Compound, Case, Functional, Remark, Result
a-InGaZnO4, "O atom (neighbours Ga at 1.84 Å (which has 4 O), Zn at 2.00 Å (4 O), In at 2.09 Å (4 O); 2.84 Å from the defect) at an O vacancy (charge +1; the missing O was bonded to 2 In and 1 Ga; nearest metals In at 1.7 Å, Ga at 1.9 Å, In at 2.3 Å, Ga at 3.7 Å and Ga at 3.7 Å)", r2SCAN, a learned potential made the glass; this form is never the stable one in HSE06, net s spin on the atom (in its PAW sphere) 0.002 electrons; net p spin on the atom (in its PAW sphere) 0.043 electrons
"In-Ga-Zn oxide (amorphous, 3:1:2 metal atomic ratio)", "O atom (neighbours Zn at 1.84 Å (which has 3 O), Ga at 1.86 Å (3 O), Zn at 2.13 Å (4 O); 2.45 Å from the defect) at an O vacancy (charge +1; the missing O was bonded to 1 In, 1 Ga and 2 Zn; nearest metals Ga at 1.9 Å, Zn at 2.0 Å, Zn at 2.4 Å, In at 2.6 Å and In at 3.4 Å)", HSE06 on r2SCAN geometries, a learned potential made the glass; this form is never the stable one in HSE06, net s spin on the atom (in its PAW sphere) 0.006 electrons; net p spin on the atom (in its PAW sphere) 0.060 electrons
"gallium zinc oxide (amorphous, 1 Ga per 2 Zn)", "Zn atom (neighbours O at 1.96, 1.96, 2.06 and 2.07 Å; nearest metal Zn at 2.88 Å; 4.1 Å from the defect) at an O vacancy (charge +1; the missing O was bonded to 1 Ga and 3 Zn; nearest metals Ga at 1.9 Å, Zn at 2.2 Å, Zn at 2.3 Å, Zn at 2.5 Å and Zn at 3.5 Å)", HSE06 on r2SCAN geometries, a learned potential made the glass; it may ionize in a larger cell; this form is never the stable one in HSE06, net s spin on the atom (in its PAW sphere) 0.003 electrons; net p spin on the atom (in its PAW sphere) 0.001 electrons; net d spin on the atom (in its PAW sphere) 0.000 electrons
a-Ga2O3, "O atom (neighbours Ga at 1.93 Å (which has 5 O), Ga at 1.97 Å (4 O), Ga at 1.99 Å (5 O); 2.79 Å from the defect) at an O vacancy (charge +1; the missing O was bonded to 3 Ga; nearest metals Ga at 1.7 Å, Ga at 1.9 Å, Ga at 2.5 Å, Ga at 3.0 Å and Ga at 3.5 Å)", r2SCAN, a learned potential made the glass; this form is never the stable one in HSE06, net s spin on the atom (in its PAW sphere) 0.005 electrons; net p spin on the atom (in its PAW sphere) 0.053 electrons